Calculated properties

Crystal, Space group, System, Functional, Calculated smallest direct gap [eV]
In2CsRbSe4, P-6m2, in the RbCsSc2Se4 lattice, PBEsol, 1.431